First-principles data

We ran harmonic transition-state theory on RPBE//rev-vdW-DF2 on the dissociation step *Mo(C2H5)Cl3 → *MoCl3 + *C2H5 on the (110) facet of Mo (remark: only an estimate, as no saddle converged) and found that its 300 °C reverse rate constant per site at unit coverages, log10(k/s⁻¹) is 11.8.
We ran harmonic transition-state theory on optB88-vdW//rev-vdW-DF2 on the reaction HCOOH* → HCO* + OH* on Ru(0001) precovered with 1.9 (EtCp) per nm² (simulation cell of 1.59 nm² in the surface plane) (remark: the same calculation in rev-vdW-DF2 missed its lab check on clean surfaces' barriers; an adsorbed state may be short-lived) and found that its 300 °C reverse rate constant per site at unit coverages, log10(k/s⁻¹) is 6.8.
We ran harmonic transition-state theory on RPBE//rev-vdW-DF2 on the reaction SiClF* → SiF* + Cl* on Si-terminated tetragonal MoSi2(112) (remark: the surface itself rearranges) and found that its 300 °C reverse rate constant per site at unit coverages, log10(k/s⁻¹) is 6.9.